Calculated properties

Formula; System; Theory; Distance between Nb and Si [Å]; Minimum Nb–Cl distance between central atom and ligand [Å]; Maximum centre-to-ligand Nb–Cl distance [Å]; Smallest angle between two Nb–Cl bonds at the same Nb atom [deg]; Widest Cl–Nb–Cl angle [deg]; Smallest angle subtended at niobium by its chlorine and silicon neighbours [deg]
gaseous Nb(SiMe3)Cl4⁻; doublet, anion of: tetrachloro(trimethylsilyl)niobium; ωB97X-D3(BJ); 2.571; 2.332; 2.414; 90; 177; 85